Computed values

## a-SiO2 (4.1 OH/nm²), reaction O-H* + TiCl4 → O-TiCl3* + HCl at a full inhibitor layer of bis(dimethylamino)dimethylsilane (bound by SiMe2(NMe2)2 + H* → SiC4H12N* + C2H7N; 2.1 per nm²), less one molecule per cell,, 1.45 nm² surface unit cell, gas-phase pressure of 10 Pa
transition-state theory on HSE06-D3(BJ)//r2SCAN+rVV10 results
remark: not checked against measurements; a higher saddle may lie on the way; an unconfirmed saddle; one patch of a glass that a learned potential made; the reference layer relaxed to a lower form; the slab has a lower form; with estimated vibrations
Arrhenius activation energy of the reaction from the adsorbed state (250 °C): 0.56 eV
log10 of the rate constant of the reaction from the adsorbed state in s⁻¹ (250 °C): 7.6
log10 of the reverse rate constant in s⁻¹ (250 °C): 11.2
log10 of the reaction probability per collision (250 °C): -3.6

## NH2/NH-terminated amorphous Si3N4 (4.3 NH2/nm², 4.3 NH/nm²), reaction N-H* + Ru(EtCp)2 → N-Ru(EtCp)* + EtCpH (Ru(EtCp)2 = bis(ethylcyclopentadienyl)ruthenium) at a full inhibitor layer of 1,2,4-triazole (bound by triazole + NH2* → C2H2N3* + NH3; 3.4 per nm²), 1.16 nm² surface unit cell, gas-phase pressure of 10 Pa
transition-state theory on optB88-vdW//r2SCAN+rVV10 results
remark: not checked against measurements; its edge-sharing tetrahedra may be unusually reactive; one patch of a glass that a learned potential made; the slab has a lower form; with estimated vibrations
Arrhenius activation energy of the reaction from the adsorbed state (250 °C): 3.01 eV
log10 of the rate constant of the reaction from the adsorbed state in s⁻¹ (250 °C): -16.1
log10 of the reverse rate constant in s⁻¹ (250 °C): 2.4
Arrhenius activation energy of desorption of the gaseous product (250 °C): 0.86 eV
log10 of the rate constant of desorption of the gaseous product in s⁻¹ (250 °C): 10.2
log10 of the reaction probability per collision (250 °C): -25.0